{"formula": "Ba3Zr2HfO9", "sg": "P-3m1", "xc": "SevenNet-l3i5 (machine-learned potential)", "volume [Å³ per atom]": 15.2}
{"formula": "Pd6Ge2Si", "sg": "P-62c, no. 190", "xc": "SevenNet-l3i5 (machine-learned potential)", "volume [Å³ per atom]": 15.2}
{"formula": "Sb2Te3", "case": "sheet", "xc": "PET-OMAD-S (machine-learned potential)", "mean 2D Young's modulus [N/m]": 40.32}
{"formula": "Ti2HfO5", "sg": "Cm, no. 8", "case": "+2.4% biaxial strain in the (001) plane, other dimensions held", "xc": "MACE-MPA-0 (machine-learned potential)", "strain energy [meV/atom]": 10.29, "half-trace of the in-plane stress tensor (compression negative) [GPa]": 5.217}
{"formula": "CdHgSe2", "sg": "P3m1, no. 156", "case": "-2.4% uniaxial strain along [1-100]", "xc": "GGA-PBE", "cell parameter a [angstrom]": 4.348, "unit-cell parameter c [angstrom]": 7.235, "theoretical density [g/cc]": 6.487, "mean nearest-neighbour distance [angstrom]": 2.686, "shortest Hg–X distance (X in the first shell) [angstrom]": 2.695, "maximum first-shell bond length around mercury [angstrom]": 2.712}
{"formula": "MoCuCo2", "sg": "P4/mmm, no. 123", "xc": "r²SCAN", "remark": "doubtful: it includes the strain energy of another functional's geometry", "heat of formation [eV/atom]": 0.34}
{"formula": "Al3BN4", "sg": "P-43m, no. 215", "case": "+2.4% biaxial strain in the (001) plane", "xc": "GGA-PBE", "calculated E_gap [eV]": 3.08}
{"formula": "LaBiAl2O6", "sg": "R32, no. 155", "xc": "SevenNet-0 (machine-learned potential)", "remark": "without LO-TO splitting", "highest-frequency Γ mode without LO–TO splitting [cm⁻¹]": 713}
{"formula": "Ni5Cu3Al4", "sg": "P3m1, no. 156", "case": "at 15 GPa", "xc": "GGA-PBE", "density of states N(E) averaged over approximately EF ± 0.4 eV [states/eV per atom]": 0.454}
{"formula": "Rh2Co3Al5", "sg": "P-6m2, no. 187", "xc": "PET-OMat-S (machine-learned potential)", "G_VRH [GPa]": 33.11, "Hill Young's modulus EH [GPa]": 90.05, "elastic tensor component C11 [GPa]": 198.6, "elastic tensor component C12 [GPa]": 89.11, "elastic tensor component C13 [GPa]": 64.51, "elastic tensor component C33 [GPa]": 147.6}
{"formula": "Pb2ZrTiO6", "sg": "P4/mmm, no. 123", "xc": "GGA-PBE", "volume [Å³ per atom]": 13.6}
{"formula": "ZrVSe4", "sg": "Pc, no. 7", "case": "-1.2% biaxial strain in the (001) plane", "xc": "LDA", "magnetic moment [μ_B/atom]": 0.17}